Calculated properties

| Formula | Space group | System | Theory | Phonon frequency below which 50% of the heat is carried for a grain size of 100 nm [1/cm] | Phonon frequency below which 90% of the heat is carried for a grain size of 100 nm [1/cm] |
|---|---|---|---|---|---|
| Ca3GeO | Pnma | at 300 K | DFT (r2SCAN) | 106 | 307 |